Simulation summary

amorphous InGaZnO4, Ga atom (bonded to 5 O; 3.34 Å from the defect) at an O vacancy holding one H (charge +1; as H on metal; the missing O was bonded to 3 In and 1 Zn; nearest metals In at 2.1 Å, In at 2.3 Å, In at 2.4 Å, Zn at 2.4 Å and Zn at 3.0 Å) / LAK on r2SCAN geometries (remark: such values missed their lab check; a learned potential made the glass) / quadrupole coupling C_Q of ⁷¹Ga -22.0 MHz